Within r2SCAN+rVV10, one NH3 molecule in a-GeSe2 (at the migration bottleneck of one glass model, centred 2 Å from the nearest atom before gas insertion, tightest contact 2.40 Å from guest H to host Se) (remark: not checked against measurements; a learned potential made the glass; a lower path may be missing; counted from a lower form of the glass; the top is approximate, as no saddle converged) is found to have a migration energy E_m (deepest site to the peak of the lowest-barrier path across the glass) of 0.96 eV.

One N2 molecule in a-MgAl2O4 was studied in r2SCAN+rVV10 (remark: not checked against measurements; a learned potential made the glass; in some cells a lower path may be missing, or the gas is partly an ion, which semilocal DFT favours, or what the saddle joins is unconfirmed, or the top is approximate, as no saddle converged), where its 5-cell median of the bottleneck energy on the easiest diffusion path through the glass, relative to the most stable site equals 2.93 eV and its zero-point-corrected migration barrier (maximum along the most favorable pathway through the glass, referenced to the deepest site, median of 5 simulation cells) equals 2.90 eV.

Within r2SCAN on r2SCAN+rVV10 geometries, one Ar atom in a-HfAl2O5 (remark: not checked against measurements; a learned potential made the glass; in some cells counted from a lower form of the glass, or the top is approximate, as no saddle converged, or one of the path's saddles is unconfirmed, so the barrier may be too low, or a lower path may be missing) is found to have a 5-cell median of the bottleneck energy on the easiest diffusion path through the glass, relative to the most stable site of 3.78 eV.